Crystal  Case  Functional  Remark  Result
(110)-oriented W surface carrying 50% of a monolayer of O in threefold hollows with 2×1 ordering  reaction H2O → OH* + H* (dissociative adsorption), periodic surface cell, 1.13 nm²  rev-vdW-DF2//r2SCAN+rVV10  not checked against measurements  adsorption energy prior to reaction, negative for binding -0.62 eV; energy change on going from the separated reactants to the product -0.41 eV; reaction energy ΔE, separated reactants → product, at the most favorable site found -1.58 eV
β-Si3N4(0001) with 6.0 NH2 and 6.0 NH per nm²  reaction NH2* + H2O2 → OOH* + NH3 (surface group's replacement), 1.50 nm² cell  rev-vdW-DF2//r2SCAN+rVV10  not checked against measurements  adsorption energy prior to reaction (negative values indicate binding) -0.64 eV; reaction energy from separated reactants to separated products -0.40 eV; final-state energy with the by-product desorbed, referenced to the isolated reactants (best site found) -0.69 eV; relative energy of the adsorbed product state before desorption (separated reactants = 0) -0.68 eV; energy change on desorption of the product molecule (adsorbed → gas) 0.28 eV
a-SiO2 surface, F surface density 4.1 nm⁻²  ligand transfer F* + SiHCl(CH3)2 → H* + SiFCl(CH3)2, which hands H to a top Si atom (originally bonded to 3 O and 1 F), 1.45 nm^2 surface supercell  HSE06-D3(BJ)//r2SCAN+rVV10  not checked against measurements; one patch of a glass that a learned potential made; the surface is metastable, as it has a lower form  pre-reaction adsorption energy, negative for a bound state -0.55 eV; reaction energy from the separated reactants to the separated products -0.01 eV; reaction energy with products still adsorbed, relative to the separated reactants -0.45 eV; energy of the desorbed gaseous product relative to its adsorbed state 0.44 eV
H/Ge(111) at a coverage of one H on every top-layer Ge atom  etch step (*Ge)3GeCl + Cl2(g) → (*Ge)2GeCl2 + *GeCl (Cl2 breaking the Ge-Ge back bond), supercell cross-section 1.25 nm²  r2SCAN+rVV10  not checked against measurements  pre-reaction adsorption energy (negative = favorable) -0.27 eV
hydroxylated monoclinic HfO2(-111) with 2.3 terminal and 2.3 bridging OH/nm²  reaction O-W(NtBu)2(NMe2)* + H2O → O-W(NtBu)2(OH)* + HNMe2 (co-reactant's ligand exchange; following O-H* + W(NtBu)2(NMe2)2 → O-W(NtBu)2(NMe2)* + HNMe2; the grafted W is bonded to two O of the surface), periodic surface cell, 1.31 nm²  HSE06-D3(BJ)//r2SCAN+rVV10  not checked against measurements  adsorption energy prior to reaction, negative for binding -1.22 eV; reaction energy from separated reactants to separated products -0.26 eV; best-site reaction energy including product desorption, from separated reactants to separated products (best of the sites found) -0.40 eV; energy change from separated reactants to products still adsorbed on the surface -0.89 eV; energy needed to release the adsorbed product into the gas phase 0.64 eV
OH-terminated β-Ga2O3(010) with 5.8 terminal OH/nm² plus 5.8 bridging OH/nm²  reaction OH* + AcOH → OAc* + H2O (surface group's replacement), periodic surface cell, 1.37 nm²  RPBE//r2SCAN+rVV10  not checked against measurements  adsorption energy prior to reaction, negative for binding -0.26 eV; reaction energy from separated reactants to separated products -0.25 eV; energy change from separated reactants to products still adsorbed on the surface -0.23 eV; energy needed to release the adsorbed product into the gas phase -0.02 eV
amorphous Si2N2O with 1.7 NH2, 3.4 OH and 3.4 NH per nm²  etch step (*N)(*O)2Si(NH2) + HCl(g) → (*N)(*O)2SiCl + NH3(g) (HCl replacing NH2), at the Si that starts bonded to O at 1.63, O at 1.64, N at 1.71 and N at 1.72 Å, whose 1.71 Å bond breaks, 1.18 nm² cell  HSE06-D3(BJ)//r2SCAN+rVV10  not checked against measurements; a proton is already shared or passed in the adsorbed state; one patch of a glass that a learned potential made; one site of one small amorphous model; the surface is metastable, as it has a lower form  pre-reaction adsorption energy (negative = favorable) -0.82 eV
adsorbate-free InAs(110)  etch step COF2(g) → COF (on 1 As) + F (on 1 In) (COF2 breaking its C-F bond), 1.57 nm^2 surface supercell  rev-vdW-DF2//r2SCAN+rVV10  not checked against measurements  pre-reaction adsorption energy, negative for a bound state -0.34 eV; energy change from the separated reactants to the product -0.93 eV
otherwise clean c(4×4)α-reconstructed GaAs(001)  reaction AsH2C(CH3)3(g) + CH3* → AsHC(CH3)3* + CH4(g) (exchange with a surface group; the molecule's H atom bonds to the surface group's C atom, and the rest of the molecule stays on the surface) at a surface Ga atom, one neighbouring As carries H, the dimer sits mid-block, 1.28 nm² cell  HSE06-D3(BJ)//r2SCAN+rVV10  not checked against measurements  adsorption energy prior to reaction, negative for binding -1.17 eV; reaction energy from separated reactants to separated products -0.27 eV; energy change from separated reactants to products still adsorbed on the surface -0.50 eV; energy needed to release the adsorbed product into the gas phase 0.23 eV
diamond(001) (2×1), H-covered apart from the site  reaction NH3(g) → NH2* + H* (dissociative adsorption) at the two atoms of one dimer (bare C and bare C), periodic surface cell, 1.01 nm²  ωB97M-V//r2SCAN+rVV10  not checked against measurements  adsorption energy prior to reaction, negative for binding -0.23 eV; energy change on going from the separated reactants to the product -3.02 eV
hydroxylated m-ZrO2(-111) (4.5 bridging OH nm⁻²)  reaction O-H* + AlCl3 → O-AlCl2* + HCl (first ligand exchange), slab area 1.33 nm² per cell  rev-vdW-DF2//r2SCAN+rVV10  not checked against measurements; includes a rearrangement of the surface  adsorption energy prior to reaction (negative values indicate binding) -3.32 eV
hydroxylated bixbyite In2O3(111), with 3.4 bridging OH per nm²  reaction O-SnCl3* + H2O → O-SnCl2(OH)* + HCl (co-reactant's ligand exchange; following O-H* + SnCl4 → O-SnCl3* + HCl; the grafted Sn is bonded to one O and one OH of the surface), 1.78 nm² cell  r2SCAN+rVV10  not checked against measurements  adsorption energy prior to reaction, negative for binding -1.11 eV; reaction energy from separated reactants to separated products 0.53 eV; energy change from separated reactants to products still adsorbed on the surface 0.03 eV; energy needed to release the adsorbed product into the gas phase 0.50 eV
Si(001)-(2×1):H  reaction GeH3(g) + H* → GeH4(g) (abstraction by a radical) at a surface Ge atom next to Si, slab area 2.36 nm² per cell  RPBE//r2SCAN+rVV10  not checked against measurements  adsorption energy prior to reaction (negative values indicate binding) 0.11 eV; reaction energy from separated reactants to separated products -0.58 eV; relative energy of the adsorbed product state before desorption (separated reactants = 0) -0.51 eV; energy change on desorption of the product molecule (adsorbed → gas) -0.07 eV
(100) HfF4 with one additional HfF4 unit  ligand transfer F* + Sn(acac)2 → acac* + SnF(acac), which hands acac to the added Hf atom (originally bonded to 6 F), 1.52 nm^2 surface supercell  HSE06-D3(BJ)//r2SCAN+rVV10  not checked against measurements  pre-reaction adsorption energy, negative for a bound state -1.64 eV; reaction energy from the separated reactants to the separated products -1.14 eV; reaction energy with products still adsorbed, relative to the separated reactants -2.54 eV; energy of the desorbed gaseous product relative to its adsorbed state 1.40 eV; reaction energy ΔE = E(separated products) − E(separated reactants), lowest-energy surface structure found -1.35 eV
hydroxylated α-Al2O3(0001) surface bearing 15.3 bridging OH per nm²  reaction O-H* + Si(NMe2)4 → O-Si(NMe2)3* + HNMe2 (first ligand exchange), slab area 1.37 nm² per cell  r2SCAN+rVV10  not checked against measurements  adsorption energy prior to reaction (negative values indicate binding) -0.88 eV; reaction energy from separated reactants to separated products -0.52 eV; final-state energy with the by-product desorbed, referenced to the isolated reactants (best site found) -0.60 eV; relative energy of the adsorbed product state before desorption (separated reactants = 0) -1.02 eV; energy change on desorption of the product molecule (adsorbed → gas) 0.50 eV
AlN(10-10) with Al-OH and N-H surface groups, one on each top Al and N atom  reaction O-H* + SiH3(NiPr2) → O-SiH3* + HNiPr2 (first ligand exchange), periodic surface cell, 0.93 nm²  rev-vdW-DF2//r2SCAN+rVV10  not checked against measurements  adsorption energy prior to reaction, negative for binding -0.56 eV; reaction energy from separated reactants to separated products -0.72 eV; energy change from separated reactants to products still adsorbed on the surface -1.29 eV; energy needed to release the adsorbed product into the gas phase 0.57 eV
H-passivated InN(0001)  reaction B(C2H5)3(g) + H* → B(C2H5)2* + C2H6(g) (exchange with a surface group; the molecule's C atom bonds to the surface group's H atom, and the rest of the molecule stays on the surface) at a surface In atom, 0.75 ML H coverage, 1.30 nm² surface cell  RPBE//r2SCAN+rVV10  not checked against measurements  adsorption energy prior to reaction, negative for binding 0.51 eV; reaction energy from separated reactants to separated products 0.14 eV; energy change from separated reactants to products still adsorbed on the surface 0.27 eV; energy needed to release the adsorbed product into the gas phase -0.13 eV
otherwise clean In0.25Ga0.75N(10-10) surface  reaction NH3(g) + CH3* → NH2* + CH4(g) (exchange with a surface group; the molecule's H atom bonds to the surface group's C atom, and the rest of the molecule stays on the surface) at a surface Ga atom, N-H at a neighbouring site, 1.39 nm² periodic surface cell  rev-vdW-DF2//r2SCAN+rVV10  not checked against measurements; one random arrangement of the alloy  adsorption energy prior to reaction, negative for binding -1.43 eV; reaction energy from separated reactants to separated products -0.37 eV; energy change from separated reactants to products still adsorbed on the surface -0.55 eV; energy needed to release the adsorbed product into the gas phase 0.18 eV
Si(100)-(2×1) with a monolayer of hydrogen (one H on every dimerized Si)  reaction Si-H* + In(acac)3 → Si-In(acac)2* + Hacac (ligand exchange on a hydrogen-ended surface), slab area 1.18 nm² per cell  rev-vdW-DF2//r2SCAN+rVV10  not checked against measurements  adsorption energy prior to reaction (negative values indicate binding) -0.79 eV; reaction energy from separated reactants to separated products -0.36 eV; relative energy of the adsorbed product state before desorption (separated reactants = 0) -0.70 eV; energy change on desorption of the product molecule (adsorbed → gas) 0.33 eV
TiN(111) surface with every next-layer N site occupied by NH  reaction N-Ti(NEtMe)3* + NH3 → N-Ti(NH2)(NEtMe)2* + HNEtMe (co-reactant's ligand exchange; following N-H* + Ti(NEtMe)4 → N-Ti(NEtMe)3* + HNEtMe; the grafted Ti is bonded to one N of the surface), periodic surface cell, 0.93 nm²  rev-vdW-DF2//r2SCAN+rVV10  not checked against measurements  adsorption energy prior to reaction, negative for binding -0.32 eV; reaction energy from separated reactants to separated products 0.15 eV; energy change from separated reactants to products still adsorbed on the surface -0.22 eV; energy needed to release the adsorbed product into the gas phase 0.36 eV
LaF3(0001)  ligand transfer F* + SiF2Cl2 → Cl* + SiF3Cl, which hands Cl to a top La atom (originally bonded to 9 F), 1.33 nm^2 surface supercell  rev-vdW-DF2//r2SCAN+rVV10  not checked against measurements  pre-reaction adsorption energy, negative for a bound state -0.63 eV
Ge(001)-(2×1):H surface, apart from the reacting sites  reaction B2H6(g) → BH3* + BH3(g) (dissociative adsorption; one BH3 stays on the Ge atom) at the two atoms of one dimer (bare Ge and bare Sn), periodic surface cell, 2.56 nm²  HSE06-D3(BJ)//r2SCAN+rVV10  not checked against measurements  adsorption energy prior to reaction, negative for binding -0.43 eV; reaction energy from separated reactants to separated products 1.09 eV; best-site reaction energy including product desorption, from separated reactants to separated products (best of the sites found) 0.91 eV
bare Ag(111)  reaction TiCl4 → TiCl3* + Cl* (dissociative adsorption), 1.15 nm² cell  rev-vdW-DF2//r2SCAN+rVV10  not checked against measurements  adsorption energy prior to reaction, negative for binding -0.48 eV; energy change on going from the separated reactants to the product -0.12 eV
bare RuAl(110)  etch step CH3F(g) → CH (on 2 Al and 2 Ru) + F (on 1 Al) + 2 H (each on 1 Al and 2 Ru) (CH3F breaking its C-F bond), 1.00 nm² cell  r2SCAN+rVV10  not checked against measurements; r2SCAN+rVV10's magnetism here may be an artefact  pre-reaction adsorption energy, negative for a bound state -0.39 eV; energy change from the separated reactants to the product -3.05 eV
(100) ScF3 at the fivefold site  ligand transfer F* + Al(CH3)3 → CH3* + AlF(CH3)2, which hands CH3 to a top Sc atom (originally bonded to 5 F), 1.62 nm^2 surface supercell  RPBE//r2SCAN+rVV10  not checked against measurements  pre-reaction adsorption energy, negative for a bound state -0.40 eV; reaction energy from the separated reactants to the separated products 0.90 eV
CuCl(110)  ligand transfer Cl* + Htfac → tfac* + HCl (tfac = trifluoroacetylacetonate), which hands tfac to a top Cu atom (originally bonded to 3 Cl), 1.60 nm^2 surface supercell  HSE06-D3(BJ)//r2SCAN+rVV10  not checked against measurements; the whole slab distorted, so it may not be the real surface  pre-reaction adsorption energy, negative for a bound state -0.80 eV; reaction energy from the separated reactants to the separated products 0.93 eV; reaction energy with products still adsorbed, relative to the separated reactants 1.61 eV; reaction energy ΔE = E(separated products) − E(separated reactants), lowest-energy surface structure found 0.91 eV
amorphous Ta2O5 with 4.7 OH per nm²  reaction O-Hf(NMe2)3* + H2O → O-Hf(NMe2)2(OH)* + HNMe2 (co-reactant's ligand exchange; following O-H* + Hf(NMe2)4 → O-Hf(NMe2)3* + HNMe2; the grafted Hf is bonded to one O and one OH of the surface), 1.27 nm² cell  rev-vdW-DF2//r2SCAN+rVV10  not checked against measurements; one patch of a glass that a learned potential made; the starting surface has a lower form  adsorption energy prior to reaction, negative for binding -0.68 eV
hydroxylated hexagonal La2O3(0001) (10.0 OH nm⁻²)  reaction OH* + H2S → SH* + H2O (surface group's replacement), periodic surface cell, 1.20 nm²  ωB97M-V//r2SCAN+rVV10  not checked against measurements  adsorption energy prior to reaction, negative for binding -0.37 eV
hydroxylated rutile SnO2(110) (4.7 terminal OH nm⁻², 4.7 bridging OH nm⁻²)  reaction OH* + MeOH → OMe* + H2O (surface group's replacement), periodic surface cell, 1.29 nm²  rev-vdW-DF2//r2SCAN+rVV10  not checked against measurements; sensitive to the slab's thickness  adsorption energy prior to reaction, negative for binding -0.65 eV; reaction energy from separated reactants to separated products -0.01 eV
bare cubic TaN(100), distorted  reaction MoO2Cl2 → MoO2Cl* + Cl* (dissociative adsorption), 1.54 nm² cell  r2SCAN+rVV10  not checked against measurements; its electronic state is in doubt; other bonds change too; the ideal slab's distortion is peculiar to this cell  adsorption energy prior to reaction, negative for binding -6.76 eV; energy change on going from the separated reactants to the product -5.74 eV
adsorbate-free Rh(111)  reaction TaCl5 → TaCl4* + Cl* (dissociative adsorption), periodic surface cell, 0.99 nm²  RPBE//r2SCAN+rVV10  not checked against measurements; its electronic state is in doubt; r2SCAN+rVV10's magnetism here may be an artefact  adsorption energy prior to reaction, negative for binding -0.65 eV; energy change on going from the separated reactants to the product -1.01 eV; reaction energy ΔE, separated reactants → product, at the most favorable site found -1.11 eV
hydroxylated wurtzite ZnO(10-10), with 3.0 terminal OH, 3.0 bridging OH and 3.0 H2O per nm²  etch step *Zn + *OH + HI(g) → *Zn-I + H2O(g) (HI turning OH into H2O), supercell cross-section 1.34 nm²  r2SCAN+rVV10  not checked against measurements  pre-reaction adsorption energy (negative = favorable) -0.27 eV; reaction energy from separated reactants to separated products -1.10 eV; relative energy of the adsorbed product state (separated reactants = 0) -1.25 eV; energy required to desorb the volatile reaction product 0.15 eV